Simulation summary

Formula; Symmetry; Functional; PBEsol Eg of the non-f bands at the Hubbard-I valence [eV]
SmMgAl4; F-43m; DFT-PBEsol; 0.0